First-principles data

[r2SCAN+rVV10 on rev-vdW-DF2 geometries] bare Ni(111), ordered monolayer of the carboxylic acid C12H24O3 (R-COOH → RCOO* + ½ H2, R = 11-hydroxyundecyl) (remark: not checked against measurements; a small difference, which magnifies errors): reaction energy ΔE_r per molecule inserted into the monolayer (from 3.85 to 4.81 molecules/nm², negative if downhill) = -2.0 eV, reaction energy ΔE_r per molecule inserted into the monolayer (from 4.81 to 5.50 molecules/nm², negative if downhill) = -2.2 eV
[rev-vdW-DF2] clean NiAl(110), ordered monolayer of the phosphonic acid C6H7O3P (R-PO(OH)2 → RPO3H* + ½ H2, R = phenyl) (remark: not checked against measurements; a small difference, which magnifies errors): reaction energy ΔE_r per molecule inserted into the monolayer (from 3.46 to 4.33 molecules/nm², negative if downhill) = -2.4 eV
[optB88-vdW on rev-vdW-DF2 geometries] clean RuAl(110), ordered monolayer of the carboxylic acid C3H6O2 (R-COOH → RCOO* + ½ H2, R = ethyl) (remark: not checked against measurements; r2SCAN+rVV10's magnetism here may be an artefact; a small difference, which magnifies errors): reaction energy ΔE_r per molecule inserted into the monolayer (from 3.19 to 3.99 molecules/nm², negative if downhill) = -1.5 eV, reaction energy ΔE_r per molecule inserted into the monolayer (from 3.99 to 5.32 molecules/nm², negative if downhill) = -2.1 eV
[r2SCAN+rVV10 on rev-vdW-DF2 geometries] bare Pt(111), ordered monolayer of the amine C8H19N (R-NH2 → RNH2*, R = octyl) (remark: not checked against measurements; a small difference, which magnifies errors): reaction energy ΔE_r per molecule inserted into the monolayer (from 3.75 to 4.28 molecules/nm², negative if downhill) = -1.0 eV, reaction energy ΔE_r per molecule inserted into the monolayer (from 4.28 to 5.00 molecules/nm², negative if downhill) = -1.0 eV
[r2SCAN+rVV10 on rev-vdW-DF2 geometries] bare rutile GeO2(110), ordered monolayer of the carboxylic acid C13H26O2 (R-COOH → RCOO* + H*, R = dodecyl, H* on a surface anion) (remark: not checked against measurements; sensitive to the slab's thickness; a small difference, which magnifies errors; at one density or more, protons moved, so the layer isn't quite the equation's product): reaction energy ΔE_r per molecule inserted into the monolayer (from 3.74 to 4.20 molecules/nm², negative if downhill) = -1.3 eV
[BEEF-vdW on rev-vdW-DF2 geometries] clean RuO2(110), ordered monolayer of the phosphonic acid C6H7O3P (R-PO(OH)2 → RPO3H* + H*, R = phenyl, H* on a surface anion) (remark: not checked against measurements; r2SCAN+rVV10's magnetism here may be an artefact; a small difference, which magnifies errors; at one density or more, without spin, though the layer may be magnetic): reaction energy ΔE_r per molecule inserted into the monolayer (from 2.55 to 3.40 molecules/nm², negative if downhill) = -1.2 eV
[optB88-vdW on rev-vdW-DF2 geometries] clean rutile SnO2(110) slab, ordered monolayer of the sulfonic acid C12H26O3S (R-SO3H → RSO3* + H*, R = dodecyl, H* on a surface anion) (remark: not checked against measurements; sensitive to the slab's thickness; a small difference, which magnifies errors; at one density or more, not every molecule is bonded to the surface): reaction energy ΔE_r per molecule inserted into the monolayer (from 3.11 to 4.66 molecules/nm², negative if downhill) = -2.4 eV
[optB88-vdW on rev-vdW-DF2 geometries] bare tetragonal SrTiO3(001), TiO2-ended, ordered monolayer of the carboxylic acid C19H38O2 (R-COOH → RCOO* + H*, R = octadecyl, H* on a surface anion) (remark: not checked against measurements; a small difference, which magnifies errors): reaction energy ΔE_r per molecule inserted into the monolayer (from 3.30 to 4.95 molecules/nm², negative if downhill) = -3.1 eV
[r2SCAN+rVV10 on rev-vdW-DF2 geometries] bare (110)-oriented copper surface, ordered monolayer of the carboxylic acid C19H38O2 (R-COOH → RCOO* + ½ H2, R = octadecyl) (remark: not checked against measurements; a thicker slab binds a little more weakly; a small difference, which magnifies errors): reaction energy ΔE_r per molecule inserted into the monolayer (from 3.72 to 4.46 molecules/nm², negative if downhill) = -3.2 eV, reaction energy ΔE_r per molecule inserted into the monolayer (from 4.46 to 5.58 molecules/nm², negative if downhill) = -2.5 eV
[rev-vdW-DF2] bare (0001)-oriented rhenium surface, ordered monolayer of the carboxylic acid C7H6O2 (R-COOH → RCOO* + ½ H2, R = phenyl) (remark: not checked against measurements; a small difference, which magnifies errors; at one density or more, a ring has leant over, and binds through its carbons): reaction energy ΔE_r per molecule inserted into the monolayer (from 3.81 to 4.36 molecules/nm², negative if downhill) = -0.7 eV, reaction energy ΔE_r per molecule inserted into the monolayer (from 4.36 to 5.08 molecules/nm², negative if downhill) = -2.1 eV
[BEEF-vdW on rev-vdW-DF2 geometries] bare (110)-oriented niobium surface, ordered monolayer of the thiol C18H38S (R-SH → RS* + ½ H2, R = octadecyl) (remark: not checked against measurements; a small difference, which magnifies errors): reaction energy ΔE_r per molecule inserted into the monolayer (from 3.72 to 4.34 molecules/nm², negative if downhill) = -3.9 eV, reaction energy ΔE_r per molecule inserted into the monolayer (from 4.34 to 5.21 molecules/nm², negative if downhill) = -1.8 eV
[r2SCAN+rVV10 on rev-vdW-DF2 geometries] bare CoSi2(111), ending in a Si-Co-Si trilayer, ordered monolayer of the carboxylic acid C9H18O2 (R-COOH → RCOO* + ½ H2, R = octyl) (remark: not checked against measurements; a small difference, which magnifies errors; at one density or more, includes a rearrangement of the surface): reaction energy ΔE_r per molecule inserted into the monolayer (from 4.10 to 5.47 molecules/nm², negative if downhill) = 0.8 eV